According to DFT-r2SCAN, HgInGa4Se8 (P-42m) has a formation energy of -0.57 eV/atom.
According to PBEsol+D3(BJ), Mg₆Cd₂Zn₄Te₃S₉ (#6) (remark: doubtful: it includes the strain energy of another functional's geometry) has a formation energy of -0.90 eV/atom.
According to DFT-PBEsol, Mo₄Rh₈Co₃Ru (#8) has a formation energy of -0.19 eV/atom.
At the r2SCAN+D3(BJ) level, C₂HgN₂O₂ (#64) shows a formation energy of 0.35 eV/atom. Experiment gives it a formation enthalpy of 267.8 kJ/mol (fulminate).
According to r2SCAN-L, As₄Se₂S₃ (#15) (remark: doubtful: it includes the strain energy of another functional's geometry) has a formation energy of -0.08 eV/atom.
At the DFT-PBEsol level, Fe₂Se₃O₁₂ (#14) (remark: not the ground state) shows a formation energy of -0.79 eV/atom.
At the MS-B86bl level, VTaMoIr (F-43m) shows a formation energy of -0.37 eV/atom.
According to DFT-PBEsol, Ba₂RuAu (#160) has a formation energy of -0.03 eV/atom.
At the PET-MAD-S 1.6 (machine-learned potential) level, RbKCdTe (#216) shows a formation energy of -0.74 eV/atom.
According to PET-OMat-S (machine-learned potential), Fe₂PtPd₃Rh₂ (#47) has a formation energy of -0.07 eV/atom.
At the LAK level, Cr₂Rh₂C (#166) (remark: doubtful: it includes the strain energy of another functional's geometry) shows a formation energy of 0.17 eV/atom.
According to r2SCAN+rVV10, HfZr₂Ni₄Ge₄ (#71) has a formation energy of -0.75 eV/atom.
According to DFT-PBEsol, ZnCd₂S₂Se (#107) has a formation energy of -0.46 eV/atom.
At the SevenNet-l3i5 (machine-learned potential) level, BaCo₂Ga₅ (#71) shows a formation energy of -0.38 eV/atom.
At the DFT-PBEsol level, HfFe₄Pd (#216) shows a formation energy of -0.24 eV/atom.
According to SevenNet-0 (machine-learned potential), CaZrP₂O₈ (#12) has a formation energy of -2.82 eV/atom.
According to DFT-HSE06, Y₃Pd₄As₄ (#71) has a formation energy of -1.21 eV/atom.
According to DFT-PBEsol, CoSnTe (#14) has a formation energy of -0.26 eV/atom.
According to DFT-PBEsol, La₂Mo₂C₃ (#12) has a formation energy of -0.23 eV/atom.
According to DFT-r2SCAN, Tl₄CdHgSi₂Te₈ (#111) has a formation energy of -0.31 eV/atom.
According to DFT-HSE06, InAl₇As₇Bi (#8) has a formation energy of -0.51 eV/atom.
At the DFT-PBEsol level, PdAu₅In₂ (#25) shows a formation energy of -0.21 eV/atom.
At the r2SCAN+D3(BJ) level, LiPO2 (P21/m) shows a formation energy of -1.96 eV/atom.
At the MACE-MPA-0 (machine-learned potential) level, Fe₃PdTe₈ (#12) shows a formation energy of -0.16 eV/atom.